DFT results

r2SCAN run on CdMgSe₂ [Cm] finished: volume = 27.5 Å³/atom
r2SCAN run on Au4Cu5Zn [C2/m], (100) surface, 13.4 Å film finished: workfunction = 4.68 eV